First-principles data

triclinic Sb4O7 [P-1]
functional: PBEsol
computed Eg^dir: 2.667 eV

YRu2P2 [I4/mmm]
functional: HSE06
remark: without LO-TO splitting
top zone-centre optical mode: 435 cm^-1